crystal & case & method & remark & result \\
\hline
free pair of neutral titanium and platinum atoms & for the lowest state found, signed by the polarity of the platinum end & scalar-relativistic r2SCAN & - & dipole moment (1.3 Å apart) 0.47 D; dipole moment (1.4 Å apart) 0.08 D; dipole moment (1.5 Å apart) -0.23 D; dipole moment (1.6 Å apart) -0.51 D; dipole moment (1.8 Å apart) -1.16 D; dipole moment (2 Å apart) -2.12 D \\
Ru(101̄1) with adsorbed Ru(CO) & - & rev-vdW-DF2 & - & net Bader charge on the adsorbate -0.40 e; work function change on adsorption (one adsorbate per 0.93 nm²) 0.02 eV; highest harmonic wavenumber of the adsorbate 1482 cm-1 \\
reaction Co(CO)3(NO)(g) + 2 SiH3CH3(g) → CoSi2(s) + 3 CO(g) + 2 H2(g) + NO(g) + 2 CH4(g) & - & rev-vdW-DF2 & this method missed its lab check, putting depositions too far uphill & electronic reaction energy 1.58 eV; reaction free energy with each gas at 1 bar (200 °C) -1.44 eV; reaction free energy with each gas at 1 bar (300 °C) -2.03 eV; reaction free energy with each gas at 1 bar (400 °C) -2.62 eV \\
one Fe atom on free-standing graphene with a trivacancy & - & rev-vdW-DF2 on r2SCAN+rVV10 geometries & the same calculation in r2SCAN+rVV10 missed its lab check & binding energy (at its deepest site, against the free atom, positive if bound) 6.28 eV; energy relative to an adatom on the pristine sheet (at its deepest site) -5.74 eV \\
dissociative electron attachment to gas-phase CoO(OH)₂ producing CoO(OH)⁻ and OH & - & r2SCAN-D4//ωB97X-D3(BJ) & not checked against measurements & thermochemical threshold energy at 0 K 0.65 eV \\
aqueous equilibrium [Au(H2O)2]⁺ + SO3²⁻ ⇌ [Au(SO3)(H2O)]⁻ + H2O & ligand, in any protonation state: sulfite & ωB97M-V/SMD//B3LYP-D4 with no outer waters & this method missed its lab check; the method's mean absolute error on like measurements is 8.1 log units & log10 of the binding constant at 25 °C 27.7; standard Gibbs energy of reaction at 25 °C -158.4 kJ/mol \\
amorphous SiO₂ surface with an OH density of 4.1 nm⁻² & reaction Ru(C6H6)(chd) → Ru(C6H6)* + chd (Ru(C6H6)(chd) = (benzene)(1,3-cyclohexadiene)ruthenium) at a full inhibitor layer of acetic acid (bound by AcOH + OH* → C2H3O2* + H2O; 3.4 per nm²), supercell area of 1.45 nm² & optB88-vdW//r2SCAN+rVV10 & not checked against measurements; from a constrained structure, not a true saddle; one patch of a glass that a learned potential made; the constraint may raise the top; the products lie above the transition state; the slab has a lower form & transition-state energy (relative to the separated reactants) 1.97 eV; shift of the transition-state energy by the inhibitor (inhibited less uninhibited surface, each at its best site) 1.63 eV \\
non-polar orthorhombic (Pbcn) HfO2 with Be on 6.25% of the cation sites and compensating vacancies on 3.12% of the O sites & stress-free, one quasi-random Hf30Be2O62 cell & r2SCAN+rVV10 & not checked against measurements & shortest edge of the pseudocubic cell 4.968 Å; middle edge of the pseudocubic cell 5.159 Å; longest edge of the pseudocubic cell 5.606 Å \\